| crystal | system | method | remark | relative energy with respect to the wurtzite phase [meV per formula unit] |
|---|---|---|---|---|
| zinc-blende-type AlN alloyed with Ca and V at cation fractions of 4.17% and 2.08%, respectively | stress-free, Al₄₅Ca₂VN₄₈ SQS supercell, one configuration | HSE06 on r²SCAN+rVV10 geometries | not checked against measurements | 69.4 |
| rock salt GaN with Ca on 25% of the cation sites and Zr on 25% of the cation sites | stress-free, one quasi-random Ga24Ca12Zr12N48 cell | HSE06 on r²SCAN+rVV10 geometries | the same calculation in r2SCAN+rVV10 missed its lab check | 184.9 |
| GaN, layered hexagonal, buckling suppressed by constraint, cation-site dopants Ca (33.3%) and Ta (16.7%) | stress-free, Ga₂₄Ca₁₆Ta₈N₄₈ SQS supercell, one configuration | r²SCAN+rVV10 | not checked against measurements | 111.6 |
| ZB Al₀.₇₅Sc₀.₂₅N:Mg (Mg on 6.25% of cation sites, compensating V_N on 2.08% of N sites) | stress-free, Al₃₃Sc₁₂Mg₃N₄₇ SQS supercell, one configuration | DFT (LDA) | not checked against measurements | 116.9 |
| zinc blende AlN with Sc on 16.7% of the cation sites | stress-free, one quasi-random Al40Sc8N48 cell | DFT (r2SCAN) | not checked against measurements | 75.8 |
| layered hexagonal (held flat) Al0.75Sc0.25N with In on 16.7% of the cation sites | stress-free, one quasi-random Al28Sc12In8N48 cell | HSE06 on r²SCAN+rVV10 geometries | not checked against measurements | 177.3 |
| In-doped layered hexagonal GaN (8.33% of cation sites, layers held flat) | stress-free, Ga₄₄In₄N₄₈ SQS supercell, one configuration | DFT-PBEsol | not checked against measurements | 452.6 |
| (Zn, Ti)-codoped Al₀.₆₇Sc₀.₃₃N in the rocksalt structure (4.17% and 4.17% of cation sites, respectively) | stress-free, Al₂₈Sc₁₆Ti₂Zn₂N₄₈ SQS supercell, one configuration | DFT (LDA) | the same calculation in r2SCAN+rVV10 missed its lab check | -2.8 |